Computed values

1. dried a-SiO2 with strained, exposed Si atoms and 1.4 free OH groups per nm², C atom (bonded to H, 2 C and Ru; one of 9 alike) of intact adsorbed (benzene)(1,3-cyclohexadiene)ruthenium, 0.69 nm⁻² coverage: r²SCAN+rVV10 (remark: one small patch, and a learned potential made the glass; the surface is metastable, as it has a lower form) bond length d(C-H) 1.08 angstrom, smallest bond length d(C–C) 1.40 angstrom, longest C–C bond length 1.43 angstrom, bond length d(C-Ru) 2.24 angstrom, height along the surface normal, measured from the adsorbate-free slab's topmost heavy atom 2.3 angstrom
2. SiO2 on fully relaxed (001) Si0.25Ge0.75, O atom (bonded to 2 Si at 1.61 Å with an angle of 135°; 3.5 Å from the defect's centre; 2.2 Å into the amorphous SiO2 from the interface) at a Ge dangling bond (backed by two Ge and one Si) with added F (charge 0; 0.2 Å into the amorphous SiO2 from the interface) in a stack: r²SCAN ΔSCF on HSE06 geometries (remark: atoms' shifts narrowly missed their lab check; one small model of the interface; the alloy is an ordered stand-in) change in the same atom's O 1s binding energy on introducing the defect -0.10 eV
3. second transition state in the aqueous cleavage of the Sn-N bond of SnF3-NHSn(OH)3 (a cluster model of the oxidised surface of a nitride of Sn) by F⁻, 3 further explicit waters, etchant at 1 mol/L, a path on which the metal first binds the new group; at this point: Sn-O forms and Sn-N breaks: ωB97M-V/SMD//B3LYP-D4 Wiberg index of the scissile Sn–N bond to the leaving group 0.07, IAO partial charge of the central Sn 2.08 e, net atomic charge of the leaving N from IAO population analysis -0.99 e, Wiberg index for the partially formed Sn-O bond 0.27
4. wurtzite AlN, Ca–vacancy complex (CaAl–VAl), total magnetic moment 0 μB for q = 0 and 1 μB for q = -1: HISS (remark: a lower electronic state was found; from an extrapolated curve; such barriers missed their lab check, and real ones can be far lower) classical barrier for electron capture at charge state 0 (configuration-coordinate diagram) 2.24 eV, classical hole trapping barrier from configuration-coordinate potential energy curves, defect charge -1 before capture 0.30 eV
5. gaseous Ni(CO)2(N2), name: dicarbonyl(dinitrogen)nickel: binary-encounter-Bethe (BEB) theory on Hartree-Fock orbitals with an ωB97M-V threshold (remark: not checked against measurements; its ionization threshold is unsure) total electron-impact ionization cross section at 10 eV 0.184 Å², total electron-impact ionization cross section at 12 eV 0.451 Å²
6. SF6 adsorbed on a bare In0.5Ga0.5As(110) slab, coverage 0.69 per nm², reacted: split into SF3 (unbound), F (on In), F (on As) and F (on Ga), 3 S-F bonds opened: r²SCAN+rVV10 (remark: this method missed its lab check; the alloy is an ordered stand-in; other products may be lower) adsorption energy of the reacted state relative to the gas-phase molecule (negative if exothermic) -2.39 eV
7. fluorine migration along a Σ5 [001](210) symmetric tilt grain boundary of bcc-W: r²SCAN (remark: this method missed its lab check) segregation energy relative to the most stable site in bulk W (negative = favourable) -3.45 eV
8. clean GaN(10-10) surface, ordered monolayer of the phosphonic acid C18H39O3P (R-PO(OH)2 → RPO3H* + H*, R = octadecyl, H* on a surface anion), 2.43 × 10¹⁴ molecules/cm², 2 per cell: optB88-vdW on rev-vdW-DF2 geometries (remark: this kind of calculation missed its lab check; such changes were mostly too negative; protons moved, so the layer isn't quite the equation's product) ΔWF upon coating (vacuum-level offset, band bending not included) 0.70 eV
9. Cu [Fm-3m, No. 225], Al_Cu–Co_Cu defect pair, separated by 3.57 Å, their lattice sites by 3.57 Å, 4 host atoms adjacent to both, 108-site supercell: r²SCAN (remark: this method missed its lab check on indium's pairs in Cu and Ag; a lower filling of the d orbitals may be missing) Eb (positive if bound) 0.008 eV
10. amorphous In-Ga oxide (In:Ga = 1:2), O atom (bonded to 1 In and 3 Ga; to 1 In and 2 Ga without the defect; 2.34 Å from the defect) at an O vacancy (charge +2; the missing O was bonded to 3 Ga; nearest metals Ga at 2.0 Å, Ga at 2.1 Å, Ga at 2.2 Å, In at 3.2 Å and Ga at 3.7 Å): r²SCAN (remark: such values missed their lab check; a learned potential made the glass; includes a lasting rearrangement of the glass) nuclear quadrupole coupling constant C_Q of ¹⁷O 4.09 MHz, ηQ 0.60
11. β-Ga2O3 [C2/m], Li on Ga's site next to Zr on Ga's site, charge +1, spin 1, on the Ga site with 4 O at a mean 1.84 Å and the Ga site with 6 O at a mean 2.00 Å, about C1 symmetry, nucleus: Ga with 6 O at 1.93 to 2.06 Å, 2.01 Å from the atom with the most spin: DD-PBE0 on HSE06 geometries ⁶⁹Ga nuclear quadrupole coupling eQV_zz/h 12.5 MHz, spin-up minus spin-down electron count in the atom's Voronoi cell -0.007 electrons
12. a-GaZnO (Ga:Zn = 1:1), O atom (neighbours Ga at 1.82 Å (which has 4 O), Zn at 1.93 Å (4 O), Zn at 1.97 Å (3 O); 3.02 Å from the defect) at interstitial H (charge -1; as H on metal; nearest metals Zn at 1.6 Å, Zn at 1.8 Å, Ga at 2.8 Å, Zn at 2.9 Å and Zn at 2.9 Å): LAK ΔSCF on r²SCAN geometries (remark: not checked against measurements; a learned potential made the glass; usually not the lowest form at this charge; without the cell's charged background, about 0.2 eV higher per unit of positive charge) O 1s core-level binding energy shift relative to the O average in the defect-free film -0.61 eV